Computed values

tricarbonyl(1,3-cyclohexadiene)ruthenium adsorbed on bare Ru(0001), coverage 0.99 per nm², reacted: split into RuC8H8O2 (on Ru) and CO (on Ru), 1 Ru-C bond opened by r2SCAN+rVV10 (remark: this method missed its lab check; other products may be lower) -> reactive adsorption energy from the gas (negative if exothermic) -4.82 eV
InEt3 adsorbed on bare wurtzite ZnO(10-10), coverage 0.75 per nm², reacted: split into InC4H10 (on O) and C2H5 (on Zn), 1 In-C bond opened by HSE06-D3//r2SCAN+rVV10 (remark: not checked against measurements; other products may be lower) -> reactive adsorption energy from the gas (negative if exothermic) -2.37 eV
HfCl4 adsorbed on bare rutile SnO2(110), coverage 0.78 per nm², reacted: split into HfCl3 (on O and Sn) and Cl (on Sn), 1 Hf-Cl bond opened by HSE06-D3//r2SCAN+rVV10 (remark: not checked against measurements; depends on the slab's thickness; other products may be lower) -> reactive adsorption energy from the gas (negative if exothermic) -4.44 eV
BCl3 adsorbed on bare AlN(10-10), coverage 1.08 per nm², reacted: split into BCl2 (on Al and N) and Cl (on Al), 1 B-Cl bond opened by rev-vdW-DF2//r2SCAN+rVV10 (remark: not checked against measurements; other products may be lower) -> reactive adsorption energy from the gas (negative if exothermic) -3.63 eV
SiH2(NMe2)2 adsorbed on bare RuAl(110), coverage 1.00 per nm², reacted: split into SiC4H12N2 (on Al and Ru) and 2 × H (on Ru), 2 Si-H bonds opened by rev-vdW-DF2 (remark: the same calculation in r2SCAN+rVV10 missed its lab check; other products may be lower) -> reactive adsorption energy from the gas (negative if exothermic) -3.66 eV
SiH4 adsorbed on bare Cu(110), coverage 0.93 per nm², reacted: split into SiH3 (on Cu) and H (on Cu), 1 Si-H bond opened by rev-vdW-DF2 (remark: the same calculation in r2SCAN+rVV10 missed its lab check; other products may be lower) -> reactive adsorption energy from the gas (negative if exothermic) -1.13 eV
Si0.5Ge0.5(100)-(2×1) with Cl-capped dimers (one Cl per dimer atom) and adsorbed C2H4, coverage 0.82 per nm², reacted: 1 of its C on 1 Ge, 1 of its C on 1 Si, inserted into a surface bond, and in the surface 1 Ge-Si bond opened by ωB97M-V//r2SCAN+rVV10 (remark: not checked against measurements; one random arrangement of the alloy; other products may be lower) -> reactive adsorption energy from the gas (negative if exothermic) -0.88 eV
CF2/aminated m-HfO2(001) (3.8 μ-NH2 and 3.8 μ-OH per nm²), coverage 0.95 per nm², reacted: CHF2 (with H from the surface, on N) by ωB97M-V//r2SCAN+rVV10 (remark: not checked against measurements; the surface is metastable, as it has a lower form; other products may be lower) -> reactive adsorption energy from the gas (negative if exothermic) -2.69 eV
MoCl5 adsorbed on hydroxylated α-Al2O3(0001) with 15.3 × 10¹⁴ bridging OH per cm², coverage 0.73 per nm², reacted: MoOHCl5 (with OH from the surface, unbound) by rev-vdW-DF2//r2SCAN+rVV10 (remark: not checked against measurements; other products may be lower) -> reactive adsorption energy from the gas (negative if exothermic) -1.19 eV
acetylacetone (enol) adsorbed on Si(111), with one H on each top Si atom, coverage 0.87 per nm², reacted: C5H9O2 (with H from the surface, on Si) by ωB97M-V//r2SCAN+rVV10 (remark: not checked against measurements; other products may be lower) -> reactive adsorption energy from the gas (negative if exothermic) -1.36 eV
Si(nPr)(OMe)3 adsorbed on bare α-MoO3(010), coverage 0.77 per nm², reacted: split into SiC3H9O3 (on Mo and O) and C3H7O (with O from the surface, unbound), 1 Si-C bond opened by r2SCAN+rVV10 (remark: not checked against measurements; other products may be lower) -> reactive adsorption energy from the gas (negative if exothermic) -1.33 eV
AlCl3 adsorbed on GaN(0001), with three F for every four top Ga atoms, coverage 0.95 per nm², reacted: split into AlCl2 (on F and Ga) and Cl (on Ga), 1 Al-Cl bond opened by r2SCAN+rVV10 (remark: not checked against measurements; the slab has an unscreened polarization field; counts from the monomer, though the vapour can be largely dimers; other products may be lower) -> reactive adsorption energy from the gas (negative if exothermic) -3.83 eV
Br2 on clean TiN(100), coverage 0.86 per nm², reacted: split into 2 × Br (on Ti), 1 Br-Br bond opened by vdW-DF2 (remark: the same calculation in r2SCAN+rVV10 missed its lab check) -> reactive adsorption energy from the gas (negative if exothermic) -4.45 eV
SiCl4 adsorbed on hydroxylated bixbyite In2O3(111), with 3.4 bridging OH per nm², coverage 0.56 per nm², reacted: split into SiCl3 (on O) and Cl (on In), 1 Si-Cl bond opened by rev-vdW-DF2//r2SCAN+rVV10 (remark: not checked against measurements; other products may be lower) -> reactive adsorption energy from the gas (negative if exothermic) -2.39 eV
atomic N adsorbed on hydroxylated anatase TiO2(001), with 4.7 terminal OH per nm², coverage 0.78 per nm², reacted: NH (with H from the surface, on O and Ti) by r2SCAN+rVV10 (remark: not checked against measurements; the real surface's reconstruction is left out; other products may be lower) -> reactive adsorption energy from the gas (negative if exothermic) -2.01 eV
HCl on clean TiC(100), coverage 0.82 per nm², reacted: split into Cl (on Ti) and H (on C), 1 Cl-H bond opened by r2SCAN+rVV10 (remark: this method missed its lab check) -> reactive adsorption energy from the gas (negative if exothermic) -1.62 eV
SiH2(NEt2)2 adsorbed on bare Co(0001), coverage 0.68 per nm², reacted: split into SiC8H21N2 (on Co) and H (on Co), 1 Si-H bond opened by rev-vdW-DF2 (remark: the same calculation in r2SCAN+rVV10 missed its lab check; other products may be lower) -> reactive adsorption energy from the gas (negative if exothermic) -2.86 eV
NF3 adsorbed at the bare (100) face of cubic TaN, distorted, coverage 0.65 per nm², reacted: split into N (on Ta) and 3 × F (on Ta), 3 F-N bonds opened by r2SCAN+rVV10 (remark: this method missed its lab check; the thin slab distorts; the surface is metastable, as it has a lower form) -> reactive adsorption energy from the gas (negative if exothermic) -14.43 eV
(benzene)(1,3-cyclohexadiene)ruthenium adsorbed on bare RuO2(110), coverage 0.85 per nm², reacted: 1 of its C on 1 O, rearranged, and in the adsorbate 1 C-H bond opened and 1 Ru-H bond formed by r2SCAN+rVV10 (remark: this method missed its lab check; the slab's magnetism is unchecked; the slab's magnetism is probably much exaggerated; other products may be lower) -> reactive adsorption energy from the gas (negative if exothermic) -1.86 eV
Br2 adsorbed on bare NiSi(010), in the setting Pnma, whose b is the shortest axis, coverage 0.89 per nm², reacted: split into 2 × Br (on Si), 1 Br-Br bond opened by RPBE (remark: not checked against measurements; the thin slab distorts; the surface is metastable, as it has a lower form) -> reactive adsorption energy from the gas (negative if exothermic) -3.47 eV
CF2 adsorbed on the α-cristobalite SiO2 (101) surface with 2.4 OSiMe3 nm⁻² and 2.4 OH nm⁻², coverage 0.61 per nm², reacted: CHF2 (with H from the surface, on C) by r2SCAN+rVV10 (remark: not checked against measurements; one of several forms of this termination; other products may be lower) -> reactive adsorption energy from the gas (negative if exothermic) -2.87 eV
H2O2 on the 0.25 ML fcc-O (2×2) precovered Ir(111) surface, coverage 0.98 per nm², reacted: split into 2 × OH (on Ir), 1 O-O bond opened by r2SCAN+rVV10 (remark: not checked against measurements; other products may be lower) -> reactive adsorption energy from the gas (negative if exothermic) -3.45 eV
O2 on the fully Si–H terminated 4H-SiC(0001) surface, coverage 1.02 per nm², reacted: split into 2 × OH (with H from the surface, on Si), 1 O-O bond opened by r2SCAN+rVV10 (remark: not checked against measurements; other products may be lower) -> reactive adsorption energy from the gas (negative if exothermic) -7.04 eV
TiCl4 adsorbed on bare C54-TiSi2(001), coverage 0.64 per nm², reacted: split into TiCl3 (on Si and Ti) and Cl (on Ti), 1 Ti-Cl bond opened by r2SCAN+rVV10 (remark: not checked against measurements; the thin slab distorts; the surface is metastable, as it has a lower form) -> reactive adsorption energy from the gas (negative if exothermic) -4.43 eV